{"formula": "amorphous 2:1:3 indium-gallium-zinc oxide", "case": "Zn atom (bonded to 4 O; 3.85 Å from the defect) at an O vacancy holding two H (charge 0; as two H on metals; the missing O was bonded to 3 In and 1 Zn; nearest metals In at 2.0 Å, Zn at 2.3 Å, In at 2.5 Å, In at 2.5 Å and Zn at 2.6 Å)", "xc": "HSE06 on r2SCAN geometries", "remark": "such values missed their lab check; a learned potential made the glass", "quadrupole coupling C_Q of ⁶⁷Zn [MHz]": -18.5}
{"formula": "amorphous indium gallium oxide with an atomic In:Ga ratio of 2:1", "case": "In atom (bonded to 5 O; 3.55 Å from the defect) at an O vacancy holding one H (charge +1; as H on metal; the missing O was bonded to 2 In and 1 Ga; nearest metals In at 1.9 Å, Ga at 2.0 Å, In at 2.5 Å, In at 3.4 Å and In at 3.4 Å)", "xc": "HSE06 on r2SCAN geometries", "remark": "such values missed their lab check, which had only other elements; a learned potential made the glass", "quadrupole coupling C_Q of ¹¹⁵In [MHz]": 353}
{"formula": "beta-Ga2O3", "sg": "C2/m", "case": "Ta on Ga's site, charge +1, spin 1/2, on the Ga site with 6 O at a mean 2.00 Å, about Cs symmetry, nucleus: O with 2 Ga at 1.85 to 1.97 Å and 1 Ta at 2.01 Å, 2.01 Å from the atom with the most spin, mean of 2 alike", "xc": "r2SCAN on HSE06 geometries", "remark": "sensitive to the k-mesh", "net spin on the atom (in its Voronoi cell) [electrons]": 0.047}
{"formula": "amorphous LaAlO3", "case": "reaction Al-O + CH3OH → Al-OCH3 + H-O of one molecule with one Al-O bond, at one 1.81 Å bond picked as typical, with the attacked Al bonded to 4 O, and the leaving O to 2 Al and 2 La at angles of 94°, 97° and 158° to the bond", "xc": "r2SCAN on r2SCAN+rVV10 geometries", "remark": "barely checked against measurements; a learned potential made the glass; other bonds change too; probably about 0.2 eV too low, to judge by coupled cluster on molecules; the search is unsure in glasses with a metal; the attacked bond doesn't fully break", "transition-state energy (relative to the free gas and the empty glass) [eV]": 3.42}